Computed values

DFT-PBEsol predicts that the band of the wag of NH2 bonded to Hf (mixed with the Hf-N stretch of NH2 bonded to Hf; one mode per cell) at the reacting site after the step O-HfCl3* + NH3 → O-HfCl2(NH2)* + HCl (earlier: HfCl4 binds at O-H and loses Cl as HCl) on α-cristobalite SiO$_2$(101) slab bearing 4.9 single silanols (≡Si-OH) per square nanometer of surface (1.6 nm² surface cell) (remark: such values missed their lab check in r2SCAN+rVV10; the product may have lower forms; less sure, as it couples to atoms that were held) has a harmonic wavenumber of 532 cm-1.